LaAu2GaSi (P4/nmm), neutral Si vacancy, 40-atom cell | r2SCAN+SOC | mean density of states in a window of roughly ±0.4 eV centred on EF: 0.391 states/eV per atom